DFT results

[HSE06] CsSmS2 (#194), electrons: S at carrier concentration 1e+18 cm⁻³ and T = 900 K = -659 μV K⁻¹, S at carrier concentration 1e+19 cm⁻³ and T = 900 K = -461 μV K⁻¹, S at carrier concentration 1e+20 cm⁻³ and T = 900 K = -266 μV K⁻¹, S at carrier concentration 1e+21 cm⁻³ and T = 900 K = -99 μV K⁻¹
[r²SCAN + SOC] Cu2B2SeS3 (C2), holes: S at carrier concentration 1e+18 cm⁻³ and T = 900 K = 737 μV K⁻¹, S at carrier concentration 1e+19 cm⁻³ and T = 900 K = 539 μV K⁻¹, S at carrier concentration 1e+20 cm⁻³ and T = 900 K = 346 μV K⁻¹, S at carrier concentration 1e+21 cm⁻³ and T = 900 K = 176 μV K⁻¹
[r²SCAN + SOC] CuIn2PSe2 (#119), holes (remark: The undoped crystal's own electrons and holes change the coefficient by 10 μV/K or more up to 10¹⁹ per cm³ at 300 K, up to 10¹⁹ at 600 K and up to 10²⁰ at 900 K, and the second set's often at heavier doping and lower temperature too. Those values, of which some even have their sign reversed, hang on the gap, and on giving electrons and holes the same relaxation time. r2SCAN usually makes a gap too narrow. HSE06 gives these bands a gap of 0.77 eV): S at carrier concentration 1e+18 cm⁻³ and T = 900 K = -80 μV K⁻¹, S at carrier concentration 1e+19 cm⁻³ and T = 900 K = -27 μV K⁻¹, S at carrier concentration 1e+20 cm⁻³ and T = 900 K = 266 μV K⁻¹, S at carrier concentration 1e+21 cm⁻³ and T = 900 K = 160 μV K⁻¹
[HSE06 + SOC] Ca2Ti7O16 (R-3), electrons (remark: The electrons are so heavy that they may hop rather than move in bands, which the calculation assumes): S at carrier concentration 1e+18 cm⁻³ and T = 900 K = -877 μV K⁻¹, S at carrier concentration 1e+19 cm⁻³ and T = 900 K = -679 μV K⁻¹, S at carrier concentration 1e+20 cm⁻³ and T = 900 K = -481 μV K⁻¹, S at carrier concentration 1e+21 cm⁻³ and T = 900 K = -281 μV K⁻¹
[HSE06 + SOC] RbSc(SeO3)2 (#186), electrons: S at carrier concentration 1e+18 cm⁻³ and T = 900 K = -812 μV K⁻¹, S at carrier concentration 1e+19 cm⁻³ and T = 900 K = -614 μV K⁻¹, S at carrier concentration 1e+20 cm⁻³ and T = 900 K = -416 μV K⁻¹, S at carrier concentration 1e+21 cm⁻³ and T = 900 K = -215 μV K⁻¹
[r²SCAN + SOC] Ru2ZrSi (#225), electrons (remark: The undoped crystal's own electrons and holes change the coefficient by 10 μV/K or more up to 10¹⁹ per cm³ at 600 K and up to 10²⁰ at 900 K, and the second set's often at heavier doping and lower temperature too. Those values, of which some even have their sign reversed, hang on the gap, and on giving electrons and holes the same relaxation time. HSE06 gives these bands a gap of 0.89 eV): S at carrier concentration 1e+18 cm⁻³ and T = 900 K = 116 μV K⁻¹, S at carrier concentration 1e+19 cm⁻³ and T = 900 K = 48 μV K⁻¹, S at carrier concentration 1e+20 cm⁻³ and T = 900 K = -316 μV K⁻¹, S at carrier concentration 1e+21 cm⁻³ and T = 900 K = -202 μV K⁻¹
[HSE06 + SOC] ZnGa2Te3S (#1), holes: S at carrier concentration 1e+18 cm⁻³ and T = 900 K = 644 μV K⁻¹, S at carrier concentration 1e+19 cm⁻³ and T = 900 K = 448 μV K⁻¹, S at carrier concentration 1e+20 cm⁻³ and T = 900 K = 265 μV K⁻¹, S at carrier concentration 1e+21 cm⁻³ and T = 900 K = 125 μV K⁻¹
[r²SCAN + SOC] Cs3B6H12S4Br (P63mc), electrons: S at carrier concentration 1e+18 cm⁻³ and T = 900 K = -787 μV K⁻¹, S at carrier concentration 1e+19 cm⁻³ and T = 900 K = -589 μV K⁻¹, S at carrier concentration 1e+20 cm⁻³ and T = 900 K = -390 μV K⁻¹, S at carrier concentration 1e+21 cm⁻³ and T = 900 K = -192 μV K⁻¹
[HSE06 + SOC] lithium chromate (Li2CrO4) (#148), holes (remark: The holes are so heavy that they may hop rather than move in bands, which the calculation assumes): S at carrier concentration 1e+18 cm⁻³ and T = 900 K = 851 μV K⁻¹, S at carrier concentration 1e+19 cm⁻³ and T = 900 K = 653 μV K⁻¹, S at carrier concentration 1e+20 cm⁻³ and T = 900 K = 454 μV K⁻¹, S at carrier concentration 1e+21 cm⁻³ and T = 900 K = 255 μV K⁻¹
[HSE06 + SOC] Na2Mg(CO3)2 (#148), electrons: S at carrier concentration 1e+18 cm⁻³ and T = 900 K = -659 μV K⁻¹, S at carrier concentration 1e+19 cm⁻³ and T = 900 K = -461 μV K⁻¹, S at carrier concentration 1e+20 cm⁻³ and T = 900 K = -267 μV K⁻¹, S at carrier concentration 1e+21 cm⁻³ and T = 900 K = -102 μV K⁻¹
[r²SCAN + SOC] CsCuF4 (#140), holes (remark: The holes are so heavy that they may hop rather than move in bands, which the calculation assumes): S at carrier concentration 1e+18 cm⁻³ and T = 900 K = 893 μV K⁻¹, S at carrier concentration 1e+19 cm⁻³ and T = 900 K = 696 μV K⁻¹, S at carrier concentration 1e+20 cm⁻³ and T = 900 K = 498 μV K⁻¹, S at carrier concentration 1e+21 cm⁻³ and T = 900 K = 299 μV K⁻¹
[HSE06 + SOC] Tl3SbS4 (#2), electrons: S at carrier concentration 1e+18 cm⁻³ and T = 900 K = -595 μV K⁻¹, S at carrier concentration 1e+19 cm⁻³ and T = 900 K = -398 μV K⁻¹, S at carrier concentration 1e+20 cm⁻³ and T = 900 K = -214 μV K⁻¹, S at carrier concentration 1e+21 cm⁻³ and T = 900 K = -78 μV K⁻¹